FrZnVF6 (No. 74) was studied in r2SCAN+U, where its V–F nearest-neighbor distance equals 1.91 Å, its Zn–F nearest-neighbor distance equals 1.97 Å and its Fr–F nearest-neighbor distance equals 3.15 Å. Ba3Fe2InO9 (No. 164) was studied in r2SCAN+U, where its Fe–O nearest-neighbor distance equals 1.90 Å, its In–O nearest-neighbor distance equals 2.14 Å and its Ba–O nearest-neighbor distance equals 2.82 Å.